Q: What does PET-OMat-S (machine-learned potential) give for ZnGaSbS (R3m)?
A: The Hill-averaged shear modulus GH is 28.38 GPa, the Young's modulus E in the Hill approximation is 71.36 GPa, the elastic modulus C11 is 89.50 GPa, the elastic modulus C12 is 30.74 GPa, the elastic modulus C13 is 23.32 GPa and the elastic modulus C33 is 107.8 GPa.

Task: estimate the PET-MAD-S 1.6 (machine-learned potential) result for Sr2Te3 (P-1).
Answer: Hill-averaged shear modulus GH 13.23 GPa, Young's modulus E in the Hill approximation 34.92 GPa, Poisson's ratio (Voigt–Reuss–Hill average) 0.320, polycrystalline longitudinal sound velocity 3.186 km/s, isotropic aggregate VS 1.641 km/s and Debye temperature from elastic wave velocities 163.1 K